DFT results

tetragonal Mg2La2Sb2P (#139) / LDA / calculated band gap 0.00 eV
triclinic Na4AlGa3O8 (#1), in the unit cell of Cu4AlGa3O8 / r²SCAN / calculated band gap 4.20 eV